C8H5ClAs4 [P-1, No. 2] was studied in DSH+SOC, where its calculated smallest direct gap equals 2.600 eV.
Y2TaNbO8 [P-1] was studied in PBEsol, where its calculated smallest direct gap equals 3.799 eV.